DFT results

Crystal & Space group & System & experiment & Functional & Remark & Formation energy [eV per atom] \\
\hline
CuGeO$_{2}$ & P4/nmm & - & - & LDA & doubtful: it includes the strain energy of another functional's geometry & -0.88 \\
Ge$_{3}$Zn$_{5}$O$_{8}$ & Pm & - & - & GGA-PBE & - & -1.21 \\
KLaScTaO6 & P4mm & - & - & GGA-PBEsol & - & -3.16 \\
Ta3C2 & P63/mmc & - & - & SCAN & doubtful: it includes the strain energy of another functional's geometry & -0.35 \\
HfZr$_{2}$S$_{3}$Se$_{3}$ & P3m1 & - & - & LDA & doubtful: it includes the strain energy of another functional's geometry & -1.51 \\
6H-SiC & P63mc & - & formation enthalpy -65.2 kJ/mol (6H, 298 K) & GGA-PBE & doubtful: it includes the strain energy of another functional's geometry & -0.27 \\
antiperovskite Rb$_{3}$AuO & - & - & - & PW91 & - & -0.74 \\
PbWSe$_{4}$ & P2/m & - & - & vdW-DF & - & -0.25 \\
Al2SiO5 & C2/c & - & Al2SiO5 (sillimanite, Pnma): formation enthalpy -2589.1 kJ/mol & LDA & doubtful: it includes the strain energy of another functional's geometry & -3.25 \\
HfMoN$_{2}$ & P$\bar{6}$m2 & - & - & PET-OMAD-S (machine-learned potential) & - & -1.08 \\
Ga$_{2}$NP & P3m1 & - & - & GGA-PBEsol & - & -0.26 \\
MgSn2O3 & - & sheet & - & r²SCAN & - & -1.68 \\
HfTiN$_{2}$ & P$\bar{6}$m2 & - & - & GGA-PBEsol & - & -1.85 \\
MoV$_{3}$S$_{8}$ & C2/m & - & - & LDA & - & -1.01 \\
GaB$_{2}$P$_{3}$ & P3m1 & - & - & GGA-PBE & - & -0.18 \\
Mg$_{6}$TeSeO$_{12}$ & R$\bar{3}$ & - & - & r²SCAN & - & -2.28 \\
Ga$_{2}$Al$_{2}$PSb$_{3}$ & Pm & - & - & MACE-MPA-0+D3(BJ) (machine-learned potential) & - & -0.16 \\
TiSiC$_{2}$ & P3m1 & P3m1-type order, 38% pairs of dissimilar atoms & - & GGA-PBEsol & - & -0.09 \\
NbMn & R$\bar{3}$m & - & - & GGA-PBEsol & - & 0.33 \\
BiVO$_{3}$ & P4mm & - & - & LDA & doubtful: it includes the strain energy of another functional's geometry & -1.84 \\
Ir$_{4}$C & Pm$\bar{3}$m & - & - & LDA & doubtful: it includes the strain energy of another functional's geometry & 0.72 \\
ZrNbO4 & C2/m & - & - & r²SCAN & - & -3.18 \\
Ge$_{2}$YGaTe$_{5}$ & R3m & - & - & LDA & - & -0.46 \\
HfTaN2 & P4/nmm & - & - & GGA-PBE & - & -1.24 \\